Cu1 Ta1 (11-20) [R-3m], 8.3 Å film | RPBE (remark: doubtful) | density of states within about 0.2 eV of the Fermi energy: 0.863 states/eV per atom